Computed values

diamond (C), Ce(C), neutral charge state
functional: DFT (PBEsol)
remark: from a small supercell, whose images affect the defect strongly
direction-independent on-site spring constant k of cerium: 31.8 eV/Å²